First-principles data

With r²SCAN+rVV10, we obtain for the etch step (*O)Si(CH3)3 + HF(g) + NH3(g) → *OH + NH3(g) + SiF(CH3)3(g) (HF breaking the last Si-O back bond, with NH3 as the proton's relay) on α-cristobalite SiO2(101) with 2.4 -OSi(CH3)3 nm⁻² and 2.4 OH nm⁻² (1.63 nm² supercell) a zero-point correction to the activation barrier from the adsorbed state of 0.07 eV, a zero-point contribution to the energy of the transition state above the separated reactants of 0.25 eV and a zero-point energy correction to the reaction energy, from separated reactants to separated products of 0.09 eV.